{"compound": "rhombohedral Ca₂Pd₃Sn₂", "space_group": "#160", "system": "V_Ca[0] center (13-fold site), 28 atoms per supercell", "method": "vdW-DF-C09", "remark": "doubtful: the cell, or its vacuum, may be too small for this result", "electronic density of states near the Fermi level (within about 0.4 eV) [states/eV per atom]": 0.549}
{"compound": "tetragonal YScZnIn", "space_group": "#131", "method": "HISS", "calculated E_gap [eV]": 0.00}